DFT results

At the r2SCAN+SOC level, an As substitutional on Se (site 1 of 4) in Ti₂Sn₃S₆Se₄ (P3m1, No. 156) (sublattice concentration 1/12) (remark: doubtful: it includes the strain energy of another functional's geometry) shows a ΔE_sub of 1.69 eV.

According to BEEF-vdW, Ta₂Nb₂Se₃S₃ (Pm, No. 6) has a formation energy per atom of -0.90 eV/atom.